Q: What does HSE06-D3(BJ)//r2SCAN+rVV10 give for the reaction C6H6N* + H* → aniline at a full inhibitor layer of aniline (bound by aniline + OH* → C6H6N* + H2O; 4.3 per nm²) on OH-terminated amorphous InGaZnO₄ (6.9 OH nm⁻²) (cell footprint 1.16 nm²) (remark: r2SCAN+rVV10 missed its lab check on layers' densities and losses; one patch of a glass that a learned potential made; the slab has a lower form)?
A: The activation barrier is 1.60 eV, the reaction energy (to the adsorbed products) is 0.49 eV, the reaction energy (to the separated products) is 1.48 eV and the desorption energy of the gaseous product is 1.00 eV.

Q: What does r2SCAN+rVV10 give for a top Si atom (originally bonded to 4 O) carrying 4 acac (the surface has 4 H on its O atoms) on amorphous SiO₂ bearing 1.4 free OH groups per nm² (simulation cell with a 1.45 nm² cross-section parallel to the surface) (remark: a state may be metastable; another bridge of the slab opens too; crowded by its periodic images; one patch of a glass that a learned potential made; the site is in a strained three-membered ring; the surface is metastable, as it has a lower form)?
A: The Bader charge of the Si atom is 3.37 e, the total Bader charge of the ligands is -3.29 e, the outward displacement of the Si atom is 3.97 Å and the number of the Si atom's remaining bonds to the surface is 0.0.

Q: What does HSE06 give for a vacancy of W beside an adatom of H in free-standing monolayer 2H-WSe2 (remark: such sites, shapes and spins missed their lab check)?
A: The height of the H atom above the sheet's outer atomic plane (charge 0) is 1.18 Å, the Bader charge of the H atom (charge 0) is -0.09 e, the distance from the H atom to its nearest neighbour, Se (charge -1) is 1.49 Å, the height of the H atom above the sheet's outer atomic plane (charge -1) is 1.15 Å, the Bader charge of the H atom (charge -1) is -0.11 e and the distance from the H atom to its nearest neighbour, Se (charge -2) is 1.49 Å.

Q: What does r2SCAN+rVV10 give for w-Al₀.₆₇Sc₀.₃₃N:(Ti,C) with Ti substituting 4.17% of cations and C substituting 4.17% of anions (stress-free, Al₃₀Sc₁₆Ti₂C₂N₄₆ SQS supercell, one configuration, monodomain) (remark: not checked against measurements)?
A: The elastic constant C11 is 309 GPa, the elastic constant C12 is 155 GPa, the elastic constant C13 is 134 GPa, the elastic constant C33 is 198 GPa and the elastic constant C44 is 106 GPa.

Q: What does optB88-vdW//rev-vdW-DF2 give for the (011) face of iridium monosilicide (Pnma) (outer planes as cut: Ir2/Si2/Si2/Ir2 at depths of 0.0/0.8/1.9/2.7 Å, axes: 5.6 × 3.3 × 6.3 Å) (remark: not checked against measurements)?
A: The surface energy is 2.49 J/m2.

Q: What does optB88-vdW//r2SCAN+rVV10 give for the reaction HfCl4 → HfCl4* (between the inhibitors) at a full inhibitor layer of diethyl disulfide (bound by Et2S2 → 2 C2H5S*; 2.7 per nm²), less one molecule per cell, on bare W(110) (1.48 nm² cell) (remark: not checked against measurements; the inhibitors move aside, over an unknown barrier; the top may be a constrained point on the way into the layer)?
A: The transition-state energy (relative to the separated reactants) is -0.71 eV.

Task: estimate the r2SCAN result for a suspended (111)-oriented film, 0.44 nm in thickness, of rhodium (Fm3̄m) (conduction along [101̄] at 300 K, 2 atomic planes thick) (remark: not checked against measurements; the relaxation wasn't fully converged; magnetic here, unlike the bulk, perhaps spuriously; its moments are unsure; another spin state competes).
Answer: ballistic conductance per width (Fermi level shifted by -0.2 eV) 11.8 G₀/nm, ballistic conductance per width (Fermi level shifted by -0.1 eV) 11.9 G₀/nm, ballistic conductance per width (Fermi level shifted by +0.1 eV) 10.9 G₀/nm and ballistic conductance per width (Fermi level shifted by +0.2 eV) 11.4 G₀/nm

Q: What does PBEsol on HSE06 geometries give for a defect pair of interstitial N and H in an interstitial position in 2H-aluminum nitride (charge -1, spin 1/2, about Cs symmetry, nucleus: Al with 5 N at 1.93 to 2.00 Å, 1.93 Å from the atom with the most spin) (remark: this charge is never the stable one; the isotropic part lacks core polarization)?
A: The isotropic ²⁷Al hyperfine coupling a is 2.49 MHz and the axial ²⁷Al hyperfine coupling b (A∥ = a + 2b) is 4.86 MHz.

Task: estimate the harmonic transition-state theory on rev-vdW-DF2 result for the surface reaction CHC(O)O* + O* ⟶ CC(O)O* + OH* on the Mo(321) slab (remark: this method missed its lab check on barriers).
Answer: log10 of the forward rate constant in s⁻¹ (200 °C, per site at unit coverages) 1.9, log10 of the forward rate constant in s⁻¹ (300 °C, per site at unit coverages) 3.9, log10 of the forward rate constant in s⁻¹ (400 °C, per site at unit coverages) 5.3 and log10 of the backward rate constant in s⁻¹ (300 °C, per site at unit coverages) 5.5

Q: What does rev-vdW-DF2 give for the reaction Cu(hfac)2* → Cu(CF3C(O)CC(CF3)O)(hfac)* + H* on Al-terminated θ-CuAl2(001) precovered with 3.8 C2H5 per nm² (1.83 nm² cell, hfac: hexafluoroacetylacetonate) (remark: the barrier may be too high, as the path starts above the reactants' lowest state; the layer rearranges into a higher form than its reference, and a lower one may exist)?
A: The C-H distance in the transition state (breaking bond) is 1.70 Å, the magnitude of the transition state's imaginary frequency (rigid slab) is 262 cm-1, the net Bader charge on the adsorbate in the transition state is -5.52 e and the zero-point correction to the forward barrier is -0.19 eV.

Task: estimate the PBEsol result for wurtzite GaN with Mg on 16.7% of the cation sites and Hf on 16.7% of the cation sites (stress-free, one quasi-random Ga32Mg8Hf8N48 cell) (remark: not checked against measurements).
Answer: electromechanical coupling kt² 8.5 %

Task: estimate the r2SCAN result for Ba-doped Pbcn HfO₂ (9.38 cat.% Ba) with compensating O vacancies on 4.69% of O sites (fully relaxed, single Hf₂₉Ba₃O₆₁ SQS) (remark: not checked against measurements).
Answer: theoretical band gap (counting any defect levels) 4.43 eV

Q: What does r2SCAN+rVV10 give for the reaction O(surface) + Cl2(g) → 2 Cl(surface) + 1/2 O2(g) on initially bare NiO(100) with 2.9 O per nm² removed and 2 Cl put in place of each (simulation cell with a 1.38 nm² cross-section parallel to the surface) (remark: not checked against measurements; a rebuilt layer, which a real surface needn't reach)?
A: The mean reaction energy (from zero up to this coverage) is -0.95 eV.

Task: estimate the rev-vdW-DF2 result for adsorbed atomic I on Si-terminated, (112)-oriented tetragonal MoSi₂ predosed with O to a coverage of 14.5 × 10¹⁴ atoms/cm² (1.24 nm² of surface per periodic cell) (remark: the surface itself rearranges; the layer has a lower arrangement that the search missed; may include a further rebuilding of the surface).
Answer: shortest bond from adsorbate I to surface Si 2.41 Å

Task: estimate the r2SCAN+rVV10 result for the ligand transfer F* + Si(CH3)4 → CH3* + SiF(CH3)3, which hands CH3 to a top Al atom (originally bonded to 2 O and 2 F) on amorphous Al₂O₃ with 7.2 F/nm² (simulation cell with a 1.11 nm² cross-section parallel to the surface) (remark: one patch of a glass that a learned potential made; the surface is metastable, as it has a lower form).
Answer: zero-point correction to the activation barrier (from the adsorbed state) -0.03 eV, zero-point correction to the transition-state energy (relative to the separated reactants) -0.01 eV and zero-point correction to the adsorption energy before reaction 0.02 eV

Task: estimate the CCSD(T)//ωB97X-D3(BJ) result for the gas-phase dissociative electron attachment e⁻ + CHCl2Br → CCl2Br + H⁻ (remark: not checked against measurements).
Answer: thermochemical threshold energy at 0 K 3.25 eV